1. CH3CO_ads → CH3C_ads + O_ads on aluminum-terminated NiAl(100): RPBE//rev-vdW-DF2 (remark: not checked against measurements) reaction energy for separately adsorbed reactants and products -0.86 eV
2. reaction Sc(Me-amd)3* + H* → Sc(Me-amd)2* + HMe-amd* on Sc/Si-terminated ScSi(010) (axes c < a < b), HMe-amd: N,N'-dimethylacetamidine, Me-amd: N,N'-dimethylacetamidinate: rev-vdW-DF2 (remark: this method puts whole depositions too far uphill) reaction energy for separately adsorbed reactants and products 0.46 eV